{"compound": "a-AlN", "system": "reaction Al-N + NH3 → Al-NH2 + H-N of one molecule with one Al-N bond, at one 2.06 Å bond picked as typical, with the attacked Al bonded to 4 N, and the leaving N to 5 Al at angles of 90°, 96°, 110° and 154° to the bond, in the product", "method": "r2SCAN+rVV10", "remark": "a learned potential made the glass; other bonds change too; the molecule falls apart with no barrier", "Bader effective charge of the Al being attacked [e]": 2.40, "Bader charge q(N) of the leaving atom [e]": -1.96, "AIM charge on the nitrogen atom from the reactant molecule [e]": -1.66, "net Bader charge on the transferring H [e]": 0.32}
{"compound": "gas-phase reaction Pb(OtBu)2 → Pb(OtBu) + OtBu", "method": "a collision-limit estimate on r2SCAN-D4//PBE0-D3(BJ)", "remark": "not checked against measurements", "upper bound on log10(k∞/s⁻¹) at 200 °C": -9.3, "upper bound on log10(k∞/s⁻¹) at 300 °C": -4.2, "upper bound on log10(k∞/s⁻¹) at 400 °C": -0.6}
{"compound": "C", "space_group": "Fd3̄m, cubic", "system": "I_C, charge +1, no free-carrier scattering, 1e20 defects/cm³", "method": "r2SCAN + T-matrix and Boltzmann transport", "remark": "this method missed its lab check on dopants that give free carriers", "average phonon-defect scattering rate at 4 THz due to force-constant changes only [ns⁻¹]": 2.1, "average phonon-defect scattering rate at 6 THz due to force-constant changes only [ns⁻¹]": 14, "average phonon-defect scattering rate at 8 THz due to force-constant changes only [ns⁻¹]": 76, "average phonon-defect scattering rate at 12 THz due to force-constant changes only [ns⁻¹]": 270, "average phonon-defect scattering rate at 16 THz due to force-constant changes only [ns⁻¹]": 160, "average phonon-defect scattering rate at 24 THz due to force-constant changes only [ns⁻¹]": 150}
{"compound": "gas-phase DEA process e⁻ + Ir(O₂CH) → Ir + O₂CH⁻", "method": "B2GP-PLYP-D3(BJ)//ωB97X-D3(BJ)", "remark": "not checked against measurements; a ground state's spin is unsure", "thermodynamic threshold (T = 0 K) [eV]": -0.34}
{"compound": "HfSi", "space_group": "Pnma, orthorhombic", "system": "Siᵢ", "method": "PBEsol", "remark": "the same calculation in r2SCAN missed its lab check on diffusion in compounds", "activation energy for migration along [100] [eV]": 1.09, "Ea for diffusion ∥ a, including the formation energy, stoichiometric material at 300 °C [eV]": 5.62, "migration energy Em (∥ b) [eV]": 1.70, "Qb (formation plus migration), stoichiometric composition at 300 °C [eV]": 6.24, "migration energy along the c axis [eV]": 1.70, "Ea of diffusion along [001], formation energy included, stoichiometric material at 300 °C [eV]": 6.24}
{"compound": "amorphous Al₂O₃ with 7.2 OH/nm²", "system": "tetrakis(dimethylamido)hafnium adsorbed on a full inhibitor layer of (dimethylamino)trimethylsilane (bound by SiMe3(NMe2) + H* → SiC3H9* + C2H7N; 2.7 per nm²), less one molecule per cell,, 1.11 nm² cell", "method": "r2SCAN+rVV10", "remark": "one patch of a glass that a learned potential made; the slab has a lower form", "d(H_ads–Al_surf), shortest [Å]": 2.65, "elevation of the precursor's Hf above the highest non-hydrogen atom of the undisturbed layer [Å]": 0.4, "Bader charge of the adsorbate [e]": 0.02}
{"compound": "hydroxyl-covered monoclinic ZrO₂(1̄11) with a bridging OH density of 4.5 × 10¹⁴ cm⁻²", "system": "surface Zr atom (bonded to 6 O, and to O of the adsorbate; 1.3 Å below the adsorbate-free surface's top heavy atom) beside the adsorbed product of the step O-Zr(C5H5)(NMe2)2* + H2O → O-Zr(C5H5)(NMe2)(OH)* + HNMe2 (earlier: ZrCp(NMe2)3 binds at O-H and loses NMe2 as HNMe2), coverage 0.75 per nm²", "method": "r2SCAN ΔSCF on r2SCAN+rVV10 geometries", "remark": "its lab check passed, but had no case like this; its calibration, in a metal, may not carry over; the product may have lower forms; less sure for a transition metal in a compound", "Zr 3d5/2 core-electron binding energy (CEBE) from the adsorbate-free substrate's vacuum level on a scale anchored to one measured line [eV]": 186.39}
{"compound": "methylated a-SiO₂ representing SiOCH, with surface densities of 2.8 nm⁻² for Si-CH₃ and 1.4 nm⁻² for OH", "system": "reaction O-H* + Ru(EtCp)(NC4H4) → O-Ru(EtCp)* + pyrrole (Ru(EtCp)(NC4H4) = (ethylcyclopentadienyl)(pyrrolyl)ruthenium) at a full inhibitor layer of acetic acid (bound by AcOH + OH* → C2H3O2* + H2O; 0.7 per nm²), 1.45 nm² cell, gas at 10 Pa", "method": "transition-state theory on r2SCAN+rVV10", "remark": "not checked against measurements; no saddle was found; one patch of a glass that a learned potential made; the products lie above the transition state; the slab may have a lower form; with estimated vibrations", "log10 of net reaction events per site per second at 150 °C, disregarding competing reactions": -14.0, "log10 of net reaction events per site per second at 250 °C, disregarding competing reactions": -10.7, "log10 of net reaction events per site per second at 350 °C, disregarding competing reactions": -8.5}
{"compound": "fluorinated rutile TiO2(110), with 5.2 terminal F and 5.2 bridging F per nm²", "system": "band of the skeletal bend at Ti bonded to two F and four O (mixed with the symmetric Ti-F stretch of F bonded to two Ti; motion of the slab's own bonds; 3 modes per cell), 1.1 nm² cell", "method": "rev-vdW-DF2", "remark": "not checked against measurements; one of several forms of this termination; less sure, as it couples to atoms that were held", "absolute IR intensity A per cell (E-field perpendicular to the surface) [km/mol]": 61}
{"compound": "Si₂₈B₆P₄O₇₅ glass (a borophosphosilicate with Si, B and P in the atomic proportions 14:3:2)", "system": "reaction B-O + NH3 → B-NH2 + H-O of one molecule with one B-O bond, at the bond with the lowest transition state found", "method": "r2SCAN on r2SCAN+rVV10 geometries", "remark": "barely checked against measurements; the glass is a bond-switching model; probably about 0.2 eV too low, to judge by coupled cluster on molecules", "transition-state energy above the molecule's lowest state beside the bond [eV]": 1.00}
{"compound": "aqueous cleavage of the Si-F bond of SiF3-F by HO2⁻ (keeping its O-O bond)", "system": "3 further explicit waters, etchant at 1 mol/L, associative path", "method": "ωB97M-V/SMD//B3LYP-D4", "remark": "this method missed its lab check; the change with temperature is unreliable", "Gibbs free energy barrier at 80 °C (largest rise from the reactants or any preceding minimum, including off-path minima) [kJ/mol]": 67.2, "base-10 logarithm of the per-bond Eyring rate in s⁻¹ at 80 °C and an etchant concentration of 1 mol L⁻¹": 2.9}
{"compound": "ion-pair production in the gas phase (e + TiFCl₃ → TiCl₃⁺ + F⁻ + e)", "method": "r2SCAN-D4//ωB97X-D3(BJ)", "remark": "not checked against measurements", "thermodynamic threshold (T = 0 K) [eV]": 11.15}
{"compound": "low-density non-crystalline InGaZnO₄ (mass density 5.53 g/cm³)", "system": "O atom (bonded to 1 In, 1 Ga and 1 Zn; 3.09 Å from the defect) at an O vacancy holding one H (charge +1; as H on metal; the missing O was bonded to 1 In, 1 Ga and 2 Zn; nearest metals Ga at 1.9 Å, Zn at 2.0 Å, In at 2.3 Å, Zn at 2.6 Å and Ga at 3.5 Å)", "method": "r2SCAN", "remark": "not checked against measurements; a learned potential made the glass; without the cell's charged background, about 0.2 eV higher per unit of positive charge; with the core hole its sign may differ", "O 1s XPS binding energy shift (initial-state approximation) referenced to the mean of all O sites in the defect-free film [eV]": 0.14, "initial-state contribution to the O 1s binding energy shift, referenced to the same atom with no defect present [eV]": 0.16}
{"compound": "GaP", "space_group": "F4̄3m, cubic", "system": "vacancy on the P sublattice at the (110) antiphase domain boundary, after sliding sideways from the ideal structure, charge +1, relative to its site in the bulk", "method": "r2SCAN (VASP)", "remark": "not checked against measurements; the reference site may not be converged", "site energy at 1.0 Å from the fault center with 1 P and 3 Ga neighbors [eV]": -0.830, "E_site at d = 2.9 Å from the fault center (next to 4 Ga) [eV]": -0.359, "E_site at d = 4.8 Å from the fault center (next to 4 Ga) [eV]": -0.012, "E_site at d = 6.8 Å from the fault center (next to 4 Ga) [eV]": -0.115}
{"compound": "Au", "space_group": "Fm3̄m, cubic", "system": "unsupported Ø 0.47 nm nanowire with [111] axial orientation, made, 7 atoms per repeat", "method": "PBEsol + non-self-consistent spin-orbit coupling on rescaled r2SCAN geometries", "N(EF) [states/(eV atom)]": 0.693}
{"compound": "an isolated pair of neutral O and I atoms", "system": "lowest electronic state found, relative to the separate atoms", "method": "scalar-relativistic CCSD(T)", "remark": "not checked against measurements", "interatomic potential at 0.5 Å [eV]": 858.1, "interatomic potential at 0.6 Å [eV]": 486.3, "interatomic potential at 0.7 Å [eV]": 293.2, "interatomic potential at 0.8 Å [eV]": 184.8, "interatomic potential at 0.9 Å [eV]": 117.3, "interatomic potential at 1 Å [eV]": 71.17}
{"compound": "amorphous 2:1:2 indium-gallium-zinc oxide", "system": "Zn atom (bonded to 4 O at 1.87 to 2.12 Å), defect-free, quenched sample 2", "method": "HSE06 on r2SCAN geometries", "remark": "such values missed their lab check; a learned potential made the glass; the sign means little, as η is near 1", "⁶⁷Zn quadrupolar coupling constant C_Q [MHz]": -34.8}
{"compound": "amorphous Ga-Zn oxide (Ga:Zn = 1:1)", "system": "Ga atom (bonded to 4 O; 3.21 Å from the defect) at an O vacancy holding one H (charge +1; as H on metal; the missing O was bonded to 1 Ga and 3 Zn; nearest metals Zn at 1.7 Å, Zn at 1.8 Å, Zn at 2.6 Å, Ga at 3.2 Å and Ga at 3.2 Å)", "method": "r2SCAN", "remark": "such values missed their lab check; a learned potential made the glass; includes a lasting rearrangement of the glass", "⁷¹Ga NMR quadrupolar coupling parameter C_Q [MHz]": 19.4, "ηQ": 0.50}
{"compound": "midway position of the rigid shift by 1/6[112̄] across (111) in a random face-centred cubic Cu₀.₅Pd₀.₅ alloy", "system": "without segregation", "method": "r2SCAN", "remark": "not checked against measurements", "generalized stacking fault energy (GSFE) [mJ/m²]": 171}
{"compound": "the gas-phase reaction Ti(MeCp)(OiPr)3 → Ti(MeCp)H(OiPr)2 + Me2CO", "method": "r2SCAN-D4//PBE0-D3(BJ)", "remark": "not checked against measurements", "enthalpy of activation at 298 K (one step) [kJ/mol]": 203.3}
{"compound": "W(C₆H₆)₂ adsorbed on Si-terminated t-WSi₂(112)", "method": "detailed balance with unit sticking on rev-vdW-DF2", "remark": "this method missed its lab check on binding energies", "log10 k_des (s⁻¹) at 200 °C": 4.8, "log10 k_des (s⁻¹) at 300 °C": 6.9, "log10 k_des (s⁻¹) at 400 °C": 8.4}
{"compound": "a-HfO₂/a-SiO₂ capacitor with TiN(001) top and bottom electrodes and an extra 1.7 O atoms per nm²", "system": "O atom (bonded to 2 Hf at 1.91 to 1.97 Å with an angle of 135°; 4.7 Å into the amorphous HfO2 from the electrode's outer plane) in a stack", "method": "r2SCAN ΔSCF", "remark": "atoms' shifts narrowly missed their lab check; one small model of the interface; the shift's zero is unsure by a few tenths of an eV", "O 1s BE shift (reference: mean peak position in amorphous HfO₂, 3–5.5 Å from the metal) [eV]": -0.44}
{"compound": "Al–F bond scission of AlF* to Al* + F* over Ru(0001)", "method": "harmonic transition-state theory on optB88-vdW//rev-vdW-DF2", "remark": "the same calculation in rev-vdW-DF2 missed its lab check on barriers", "log₁₀ of the forward rate constant kf (s⁻¹) at 200 °C": -6.8, "log₁₀ of the forward rate constant kf (s⁻¹) at 300 °C": -3.5, "log₁₀ of the forward rate constant kf (s⁻¹) at 400 °C": -1.1, "log10 kb (s⁻¹ per site, unit coverages) at 300 °C": 11.3, "log10 of the reactive sticking coefficient at 300 °C": 0.0}
{"compound": "P adsorbed on free-standing single-layer 2H-MoS₂", "method": "rev-vdW-DF2", "remark": "the same atoms are lower as another defect; not checked against measurements", "binding energy of the free neutral atom to the sheet (positive if bound) [eV]": 0.93}